First-principles data

pristine Ta(110), surface Ta atom (bonded to H and 10 Ta; level with the adsorbate-free surface's top heavy atom; one of 2 alike) beside reacted EtSH (split into C2H5S (on Ta) and H (on Ta)), surface coverage 0.81 nm⁻²
functional: r²SCAN+rVV10
remark: other products may be lower
tantalum–hydrogen bond length: 2.04 Å
smallest bonded Ta–Ta distance: 2.78 Å
d_max(Ta–Ta): 3.35 Å

distorted, bare (100) slab of cubic TaN, surface Ta atom (bonded to H and 5 N, and to Si of the adsorbate; 0.4 Å below the adsorbate-free surface's top heavy atom) beside reacted SiH3(NiPr2) (split into C6H16NSi (on N and Ta) and H (on Ta)), surface coverage 0.65 nm⁻²
functional: r²SCAN+rVV10
remark: the thin slab distorts; the surface is metastable, as it has a lower form; other products may be lower
tantalum–hydrogen bond length: 1.78 Å
distance from Ta to its nearest bonded N neighbour: 2.26 Å
Ta-N bond length (max): 2.47 Å
Ta(surface)-Si(adsorbate) bond distance: 2.87 Å